First-principles data

Calculations on Gd2W2O9 (No. 14) (600 K) with r2SCAN yield a median heat-carrier MFP of 9.6 nm, a median v_g of heat-carrying phonons of 2.3 km s⁻¹ and a τ_median of heat-conducting phonons of 4.1 ps.

With r2SCAN+rVV10, we obtain for RbHoS2 (No. 166) (600 K) a frequency at which the normalised accumulated lattice thermal conductivity reaches 50% of 56 cm⁻¹ and a frequency at which the normalised accumulated lattice thermal conductivity reaches 90% of 107 cm⁻¹.

Calculations on CdAlIO6 (P-31c) (at 300 K) with r2SCAN yield a frequency at which the normalised accumulated lattice thermal conductivity reaches 50% of 70 cm⁻¹ and a frequency at which the normalised accumulated lattice thermal conductivity reaches 90% of 225 cm⁻¹.

Calculations on trivanadium tetrasulfide (No. 176) (300 K) with r2SCAN yield a median heat-carrier MFP of 39 nm, a median v_g of heat-carrying phonons of 3.0 km s⁻¹ and a τ_median of heat-conducting phonons of 14 ps.